First-principles data

* ScBi2SbTe6 in Pm, No. 6, As_Te center (site 1 of 6), 1/24 substitution: r2SCAN+D3(BJ) calculated widest DOS gap near the Fermi level EF 0.742 eV, calculated energy separation between the highest filled and lowest empty states 0.000 eV
* hafnium molybdenum silicide Hf2Mo3Si4 in P21/c, No. 14: r2SCAN+SOC enthalpy of formation -0.67 eV atom⁻¹
* Pt8CuAg3 intermetallic in P-4m2, No. 115: HSE06 calculated Eg 0.00 eV
* zirconium niobium carbide ZrNb2C3 in Immm, No. 71, v_Zr (q = 0) center, 30-atom simulation cell, with respect to the elemental phases: PBEsol energy of formation 6.36 eV
* ordered Ba0.5Sr0.5Ge in Pmc21, No. 26, Rb_Ba center, 1/8 substitution: PBEsol substitutional energy 1.33 eV
* CoAl2 in P4/mmm: r2SCAN unit-cell parameter a 4.086 angstrom, unit-cell edge length c 2.627 angstrom
* theta-TaN in P-6m2, No. 187, Ba_Ta center, 1/18 substitution: HSE06 electronic DOS in a window of about ±0.4 eV centered on the Fermi energy 0.160 states/eV per atom
* LaTaN2O in P21/m, No. 11, (010) surface plane, 7.8 Å slab: PBEsol surface energy γ 1.03 J m-2